Calculated properties

the reaction CH3CH2OH* + Cl* → CH3CH2O* + HCl* on Ru(0001); r2SCAN+rVV10//rev-vdW-DF2 (remark: the same calculation in rev-vdW-DF2 missed its lab check); activation barrier from reactants adsorbed at infinite separation: 1.95 eV